an O vacancy with added 2 H near the interface of amorphous Al2O3 on bixbyite In2O3(001), 7.3 Å into the bixbyite In2O3 from interface 1; HISS (remark: one site in one model; shallow levels aren't counted; the passivant doesn't stay bonded at the defect); stable charge with the Fermi level at the VBM of bixbyite In2O3 4 e; stable charge with the Fermi level at the CBM of bixbyite In2O3 2 e